{"formula": "rhombohedral K₂CaC₂O₆", "sg": "R-3m, #166", "xc": "r²SCAN", "calculated band-gap energy [eV]": 5.11}